Simulation summary

the reaction SiBrI* → SiBr* + I* on Si-terminated ZrSi2(021) (axes c < a < b) was studied in rev-vdW-DF2, where its Si-I separation at the saddle point for the dissociating bond equals 3.00 Å, its magnitude of the TS imaginary frequency with the slab atoms held fixed equals 51 1/cm, its net charge on the adsorbate at the saddle point (Bader partitioning) equals -0.54 e and its E_ZPE(TS) − E_ZPE(IS) equals -0.01 eV.

the reaction SiI2N(CH3)2* → SiIN(CH3)2* + I* on Si-terminated Mo5Si3(110) was studied in rev-vdW-DF2, where its Si-I separation at the saddle point for the dissociating bond equals 3.03 Å, its magnitude of the TS imaginary frequency with the slab atoms held fixed equals 44 1/cm, its net charge on the adsorbate at the saddle point (Bader partitioning) equals -0.34 e and its E_ZPE(TS) − E_ZPE(IS) equals -0.02 eV.

Within rev-vdW-DF2, SiH₂I₂* dissociation to SiH₂I* + I* on the (112) face of Si-terminated tetragonal MoSi₂ carrying 9.7 CO per nm² (1.24 nm² surface supercell) (remark: the layer has a lower arrangement that the search missed; the barrier may be too high, as the path starts above the reactants' lowest state; the surface itself rearranges; counts from the reactant's rearranged layer; the top may be too high, as its layer is in a higher form than the reactant's; may include a further rebuilding of the surface) is found to have a Si-I separation at the saddle point for the dissociating bond of 2.67 Å, a magnitude of the TS imaginary frequency with the slab atoms held fixed of 31 1/cm, a net charge on the adsorbate at the saddle point (Bader partitioning) of 0.13 e and an E_ZPE(TS) − E_ZPE(IS) of -0.02 eV.